DFT results

When Tb2PmRb3Se6 (C2/m, monoclinic) is calculated with r2SCAN+rVV10, the ΔE_f is -2.04 eV per atom.
When Sc5Si2Sb (I4/mcm, tetragonal) is calculated with DFT-r2SCAN, the average net Bader charge per Sc atom is 1.29 e, the average net Bader charge per Si atom is -2.10 e and the average net Bader charge per Sb atom is -2.26 e.